Calculations on Mg3Pb2HgS6 (space group P3m1) with optB86b-vdW yield an electron effective mass of 0.26 electron masses. With r2SCAN meta-GGA, we obtain for LiPbIrH6 (space group F-43m) an electron effective mass of 0.48 electron masses.